Simulation summary

## Cu2TcI6 (P21/c)
DFT-HSE06 results
calculated band-gap energy: 1.55 eV

## MnCuAl₂ (I4/mmm), double counting: fixed, bands: pbesol, kelvin: 600
PBEsol+DMFT at 600 K with a fixed double counting, paramagnetic results
DMFT gap in the paramagnetic phase: 0.0 eV
largest persistent on-site moment along one axis in the paramagnetic DMFT solution: 2.14 μB
highest DMFT-calculated instantaneous local moment along the quantization axis: 2.66 μB

## BaRh₃Sn₂ (P6/mmm)
DFT-r2SCAN results
net spin moment: 0.00 Bohr magnetons per atom

## ScAl3N4 (Cm)
r2SCAN, at 300 K with vibrations results
V(300 K) from r2SCAN with phonon contributions: 11.44 Å^3/atom